First-principles data

## dissociation of adsorbed PtI$_2$ into adsorbed PtI and an adsorbed I atom on Si-terminated PtSi(011) (axes b < a < c)
harmonic transition-state theory on r²SCAN+rVV10//rev-vdW-DF2 results
remark: the same calculation in rev-vdW-DF2 missed its lab check on barriers
log10 of the forward rate constant in s⁻¹ (200 °C): 10.2
log10 of the forward rate constant in s⁻¹ (300 °C): 10.6
log10 of the forward rate constant in s⁻¹ (400 °C): 10.9
log10 of the backward rate constant in s⁻¹ (300 °C, per site at unit coverages): 9.7

## the gas-phase reaction SiF3 → SiF2 + F
a collision-limit estimate on PBE0-D3(BJ) results
remark: not checked against measurements
log10 of an upper bound on the high-pressure rate constant in s⁻¹ (200 °C): -31.4
log10 of an upper bound on the high-pressure rate constant in s⁻¹ (300 °C): -23.0
log10 of an upper bound on the high-pressure rate constant in s⁻¹ (400 °C): -17.1

## clean (101) face of anatase-phase TiO$_2$, etch step ClF3(g) → ClF2 (on 1 O) + F (on 1 Ti) (ClF3 breaking its Cl-F bond), simulation cell of 1.16 nm²
r²SCAN+rVV10 results
highest occupied level of the slab (before the step, relative to vacuum): -7.85 eV
lowest unoccupied level of the slab (before the step, relative to vacuum): -4.97 eV
change in the cell's outward dipole (with the products adsorbed, from the surface before the step): -0.33 e Å

## α-cristobalite SiO$_2$(101) surface with 4.9 single silanol groups per nm², band of the bend of OH bonded to Si (mixed with the Si-O stretch of OH bonded to Si; 3 modes per cell) at the reacting site after the step O-H* + HfCl4 → O-HfCl3* + HCl, in-plane cell area of 1.6 nm²
rev-vdW-DF2 results
remark: such values missed their lab check in r2SCAN+rVV10; the product may have lower forms; less sure, as it couples to atoms that were held
harmonic wavenumber (intensity-weighted mean): 861 cm-1

## gaseous CrMe⁻, quintet, anion of: methylchromium
ωB97X-D3(BJ) results
zero-point energy: 0.894 eV
lowest harmonic wavenumber: 427 cm-1
highest harmonic wavenumber: 3044 cm-1

## W vacancy in amorphous W$_{64}$B$_{20}$N$_{16}$, mean across local environments, one per site
PBEsol on r²SCAN geometries results
remark: not checked against measurements; a learned potential made the glass; sites were chosen for an easy hop of the host's atom
barrier for a neighbouring W atom to hop in: 0.74 eV

## gaseous Fe(CO)5⁺, cation of: pentacarbonyliron
ωB97M-V//ωB97X-D3(BJ) results
ground-state spin multiplicity: 2

## amorphous 3:1:2 indium-gallium-zinc oxide, In atom (bonded to 4 O and 1 H; to 5 O without the defect; 1.88 Å from the defect) at interstitial H (charge -1; as H on metal; nearest metals Zn at 1.7 Å, In at 1.9 Å, In at 2.8 Å, Zn at 3.0 Å and Zn at 3.2 Å)
LAK on r²SCAN geometries results
remark: such values missed their lab check, which had only other elements; a learned potential made the glass; usually not the lowest form at this charge; includes a lasting rearrangement of the glass; the sign means little, as η is near 1
quadrupole coupling C_Q of ¹¹⁵In: 316 MHz